Computed values

compound, space group, method, r2SCAN Sommerfeld coefficient [mJ/(mol K²)]
monoclinic Ac3ThBi4, "C2/m, No. 12", r²SCAN with the coupling to phonons, 7.04
cubic Ho4NiGa12, "Im-3m, No. 229", r²SCAN with the coupling to phonons, 9.07
Nb6SiSb, F4132, r²SCAN with the coupling to phonons, 28.21
ZrPd2Be3, P6/mmm, r²SCAN with the coupling to phonons, 23.47
CaB2, P6/mmm, r²SCAN with the coupling to phonons, 4.50
cubic V6SiAs, "F4132, No. 210", r²SCAN with the coupling to phonons, 38.36
hexagonal ScSe, "P63/mmc, No. 194", r²SCAN with the coupling to phonons, 4.66
hexagonal ScW2C3, "P-6m2, No. 187", r²SCAN with the coupling to phonons, 9.16
hexagonal SrCa3Al4Si4, "P-6m2, No. 187", r²SCAN with the coupling to phonons, 18.18
rhombohedral Co3NiSi4, "R3, No. 146", r²SCAN with the coupling to phonons, 10.26
monoclinic Y2PaRu2, "C2/c, No. 15", r²SCAN with the coupling to phonons, 32.23
Li2ScTiB6, P-6m2, r²SCAN with the coupling to phonons, 8.65